a germanium dangling bond with two Si back-bonds and one Ge back-bond near the SiO2/Si0.5Ge0.5(001) interface, Si0.5Ge0.5 relaxed (1.4 Å into the Si0.5Ge0.5 from interface 1, total charge 0, reaction: Ge• + H2O → Ge-OH + H) was studied in r2SCAN+rVV10 (remark: one path at one site in one model; the released atom ends up bonded, not free; not checked against measurements), where its energy of the initial state relative to the neutral dangling bond alone and H2O in the gas equals -0.24 eV and its energy of the final state relative to the neutral dangling bond alone and H2O in the gas equals 0.49 eV. Within r2SCAN+rVV10, a Ge dangling bond back-bonded to three Ge atoms near the SiO2/Ge(001) interface (1.1 Å into the Ge from interface 2, total charge 0, reaction: Ge• + H2O → Ge-OH + H) (remark: one path at one site in one model; the released atom ends up bonded, not free; not checked against measurements) is found to have an energy of the initial state relative to the neutral dangling bond alone and H2O in the gas of -0.62 eV and an energy of the final state relative to the neutral dangling bond alone and H2O in the gas of 0.42 eV. Within r2SCAN+rVV10, a Ge dangling bond with two Ge and one Si back-bond near the SiO2/Si0.25Ge0.75(001) interface, the Si0.25Ge0.75 relaxed (0.5 Å into the Si0.25Ge0.75 from interface 2, total charge 0, reaction: Ge• + H2O → Ge-OH + H) (remark: one path at one site in one model; the released atom ends up bonded, not free; an end point may not be fully relaxed; not checked against measurements) is found to have an energy of the initial state relative to the neutral dangling bond alone and H2O in the gas of -0.45 eV.